{"compound": "BCl3 adsorbed on the clean Re(0001) surface", "system": "non-dissociative adsorption, θ = 0.95 nm⁻²", "method": "r²SCAN+rVV10", "remark": "at best metastable, as a reacted form is lower in r2SCAN+rVV10", "shortest bond from adsorbate Cl to surface Re [Å]": 2.54, "shortest bond from adsorbate B to surface Re [Å]": 2.47, "largest change in B-Cl bond length on adsorption [Å]": 0.151}